Calculated properties

Task: estimate the PET-OMAD-S (machine-learned potential) result for Bi<sub>2</sub>SnSr in I4/mmm.
Answer: lowest optical phonon at the zone centre (negative if imaginary) 15.24 cm⁻¹

Task: estimate the Stillinger-Weber (force field) result for a sheet of MoTe2 (+2.4% biaxial strain in its plane).
Answer: lowest optical phonon at the zone centre (negative if imaginary) 117.0 cm⁻¹

Task: estimate the MACE-MPA-0 (machine-learned potential) result for Mg<sub>2</sub>GeO<sub>2</sub>Te<sub>2</sub> in Cm.
Answer: lowest optical phonon at the zone centre (negative if imaginary) 17.61 cm⁻¹

Q: What does PET-MAD-S 1.6+D3(BJ) (machine-learned potential) give for cubic perovskite cesium cadmium fluoride (+1% uniaxial strain along [110])?
A: The lowest optical phonon at the zone centre (negative if imaginary) is 81.25 cm⁻¹.

Task: estimate the DFT-r2SCAN result for Ga2AlSbAs2 in P3m1.
Answer: lowest optical phonon at the zone centre (negative if imaginary) 51.88 cm⁻¹

Q: What does DFT (LDA) give for BiSbSe<sub>2</sub>Te in R3m (-1.2% biaxial strain in the (0001) plane)?
A: The lowest optical phonon at the zone centre (negative if imaginary) is 52.67 cm⁻¹.

Task: estimate the MACE-MPA-0 (machine-learned potential) result for SiGe in Pmna (+3% shear strain between [100] and [010]).
Answer: lowest optical phonon at the zone centre (negative if imaginary) 87.19 cm⁻¹

Task: estimate the DFT-r2SCAN result for InBAs2 in P-4m2.
Answer: lowest optical phonon at the zone centre (negative if imaginary) 83.85 cm⁻¹